DFT results

Compound, Symmetry, System, Functional, Result
tetragonal PbTiO3, P4mm, -3% biaxial strain in the (001) plane, SCAN, calculated minimum direct band gap 3.180 eV
spinel Sn3N4, -, -, r²SCAN, volume per atom 13.2 A^3/atom
Zr3MoN4, #187, -, r²SCAN, cell length a 3.100 Å; unit-cell parameter c 11.07 Å; calculated density 7.675 g/cm^3; mean nearest-neighbour (NN) spacing 2.234 Å
PbBrI, #160, (0001)-plane biaxial strain: +2.4%, optB88-vdW, volume per atom 41.1 A^3/atom